Computed values

## HfZrO4 (Pc), Y on Hf's site, polar orthorhombic phase, Hf and Zr in alternate (001) planes, charge +1, spin 1, about C1 symmetry, nucleus: O with 2 Zr at 2.06 to 2.36 Å, 1 Hf at 2.17 Å and 1 O at 2.29 Å, 2.8 Å from the atom with the most spin
r2SCAN on HSE06 geometries results
remark: a lower, rearranged state exists; the defect's images may have set the spin's place; in a test radical the isotropic part was over 25% off the all-electron value
isotropic ¹⁷O hyperfine coupling a: -32.2 MHz
axial ¹⁷O hyperfine coupling b (A∥ = a + 2b): -31.8 MHz